Calculated properties

With r²SCAN, we obtain for LaYMg6 [No. 123] an incompressibility of 40 GPa.

With PBEsol, we obtain for CsCdAs [No. 129] an incompressibility of 22 GPa.

With PBEsol, we obtain for LaAc [No. 123] an incompressibility of 28 GPa.

With PBEsol, we obtain for AcTlSe2 [No. 166] an incompressibility of 38 GPa.